Within GFN1-xTB (tight binding), a sheet of GaB3N2P2 is found to have a mean in-plane Young's modulus of the sheet of 130.6 N/m.
A freestanding sheet of Ga2SeTe was studied in DFT (PBEsol), where its mean in-plane Young's modulus of the sheet equals 63.64 N/m.
Within DFT (PBEsol), a freestanding sheet of argentous fluoride is found to have a mean in-plane Young's modulus of the sheet of 17.67 N/m.
Within Stillinger-Weber (force field), a freestanding sheet of MoSSe is found to have a mean in-plane Young's modulus of the sheet of 96.59 N/m.
A freestanding sheet of cadmium dichloride was studied in BLYP, where its mean in-plane Young's modulus of the sheet equals 21.24 N/m.
A freestanding sheet of Br3Ga2P3Si2 was studied in DFT (PBEsol), where its mean in-plane Young's modulus of the sheet equals 64.30 N/m.
Within PET-OMat-S (machine-learned potential), a freestanding sheet of zirconium(IV) selenide is found to have a mean in-plane Young's modulus of the sheet of 58.41 N/m.
A freestanding sheet of cadmium diiodide was studied in DFT (PBEsol), where its mean in-plane Young's modulus of the sheet equals 24.68 N/m.
A freestanding sheet of cadmium difluoride was studied in PET-MAD-S 1.6 (machine-learned potential), where its mean in-plane Young's modulus of the sheet equals 38.13 N/m.
A freestanding sheet of SSeW was studied in PET-MAD-S 1.6 (machine-learned potential), where its mean in-plane Young's modulus of the sheet equals 124.5 N/m.
A freestanding sheet of zinc(II) chloride was studied in vdW-DF-C09, where its mean in-plane Young's modulus of the sheet equals 39.80 N/m.
Within DFT (PBEsol), a freestanding sheet of zinc indium selenide is found to have a mean in-plane Young's modulus of the sheet of 75.15 N/m.